With DFT (PBEsol), we obtain for tetragonal (P42/nmc) Hf0.5Zr0.5O2 with Ce on 6.25% of the cation sites (clamped to the polar phase's (001) plane at 0% biaxial strain, in its own lowest orientation, one quasi-random Hf15Zr15Ce2O64 cell) (remark: the same calculation in r2SCAN+rVV10 missed its lab check) an energy above the polar Pca2_1 film of 43.7 meV per formula unit.
With HSE06 on r2SCAN+rVV10 geometries, we obtain for Ti-doped antipolar orthorhombic Pbca ZrO<sub>2</sub> with 6.25% of the cation sites occupied by Ti (clamped to the polar phase's (111) plane at 0% biaxial strain, in its own lowest orientation, one quasi-random Zr30Ti2O64 cell) (remark: not checked against measurements) an energy above the polar Pca2_1 film of 0.3 meV per formula unit.
Calculations on Si-doped orthorhombic Pbcn HfO<sub>2</sub> with 6.25% of cation sites doped (clamped to the polar phase's (001) plane at 0% biaxial strain, in its own lowest orientation, one quasi-random Hf30Si2O64 cell) with HSE06 on r2SCAN+rVV10 geometries (remark: not checked against measurements) yield an energy above the polar Pca2_1 film of 14.0 meV per formula unit.
With DFT-LDA, we obtain for monoclinic (P21/c) HfO2 with Al on 6.25% of the cation sites and compensating vacancies on 1.56% of the O sites (clamped to the polar phase's (001) plane at -2% biaxial strain, in its own lowest orientation, one quasi-random Hf30Al2O63 cell) (remark: not checked against measurements) an energy above the polar Pca2_1 film of -35.3 meV per formula unit.
Calculations on Ba-doped monoclinic ZrO<sub>2</sub> (P21/c) with Ba on 3.12% of cation sites and charge-compensating vacancies on 1.56% of O sites (clamped to the polar phase's (001) plane at +1% biaxial strain, in its own lowest orientation, one quasi-random Zr31BaO63 cell) with DFT (PBEsol) (remark: not checked against measurements) yield an energy above the polar Pca2_1 film of -37.0 meV per formula unit.
With DFT (r2SCAN), we obtain for Y-doped tetragonal (P42/nmc) ZrO<sub>2</sub> with Y on 6.25% of cation sites and compensating vacancies on 1.56% of O sites (clamped to the polar phase's (001) plane at -1% biaxial strain, in its own lowest orientation, one quasi-random Zr30Y2O63 cell) (remark: the same calculation in r2SCAN+rVV10 missed its lab check) an energy above the polar Pca2_1 film of 3.9 meV per formula unit.
With r2SCAN+rVV10, we obtain for Ce-doped antipolar orthorhombic Pbca ZrO<sub>2</sub> with 6.25% of the cation sites occupied by Ce (clamped to the polar phase's (111) plane at 0% biaxial strain, in its own lowest orientation, one quasi-random Zr30Ce2O64 cell) (remark: not checked against measurements) an energy above the polar Pca2_1 film of -9.1 meV per formula unit.
With DFT (r2SCAN), we obtain for Pca2₁ HfO<sub>2</sub> (clamped to the polar phase's (011) plane at +3% biaxial strain, in its own lowest orientation) (remark: not checked against measurements) an energy above the polar Pca2_1 film of 0.0 meV per formula unit.
Calculations on Mg-doped monoclinic ZrO<sub>2</sub> (P21/c) with Mg on 3.12% of cation sites and charge-compensating vacancies on 1.56% of O sites (clamped to the polar phase's (111) plane at +1% biaxial strain, in its own lowest orientation, one quasi-random Zr31MgO63 cell) with HSE06 on r2SCAN+rVV10 geometries (remark: not checked against measurements; the monoclinic phase is strongly distorted) yield an energy above the polar Pca2_1 film of 25.6 meV per formula unit.
With HSE06 on r2SCAN+rVV10 geometries, we obtain for tetragonal P42/nmc ZrO<sub>2</sub> with Ge substituting 6.25% of the cations (clamped to the polar phase's (001) plane at +1% biaxial strain, in its own lowest orientation, one quasi-random Zr30Ge2O64 cell) (remark: the same calculation in r2SCAN+rVV10 missed its lab check; the tetragonal cell is distorted, and is tetragonal only on average) an energy above the polar Pca2_1 film of -11.7 meV per formula unit.
Calculations on polar orthorhombic (Pca21) Hf0.5Zr0.5O2 with Ti on 6.25% of the cation sites (clamped to the polar phase's (111) plane at 0% biaxial strain, in its own lowest orientation, one quasi-random Hf15Zr15Ti2O64 cell) with HSE06 on r2SCAN+rVV10 geometries (remark: not checked against measurements) yield an energy above the polar Pca2_1 film of 0.0 meV per formula unit.
With DFT-LDA, we obtain for Sc-doped monoclinic ZrO<sub>2</sub> (P21/c) with Sc on 6.25% of cation sites and charge-compensating vacancies on 1.56% of O sites (clamped to the polar phase's (001) plane at +2% biaxial strain, in its own lowest orientation, one quasi-random Zr30Sc2O63 cell) (remark: not checked against measurements) an energy above the polar Pca2_1 film of -71.8 meV per formula unit.